GaAs, (B_{Ga}–O_{As}) defect complex, charge +1, Cs symmetry, local vibrational mode: the 2nd highest of 4 | DFT-r2SCAN (remark: the structure may be metastable in r2SCAN) | share of the mode's kinetic energy (on the defect's B): 0.89 | share of the mode's kinetic energy (on the defect's O): 0.06 | share of the mode's kinetic energy (on an As 2.15 Å from the defect's B): 0.02 | angle of the motion from a ⟨110⟩ direction (for the defect's B): 0 degrees